Computed values

ordered Hf0.5Ti0.5IrNi2Ge2 (I4mm); r2SCAN+rVV10; DOS within ~0.4 eV of EF: 0.809 states/eV per atom
Fe5PtPdNi3 (Amm2), (010) face, thickness t = 5.4 Å; DFT-PBEsol; work function Φ: 4.85 eV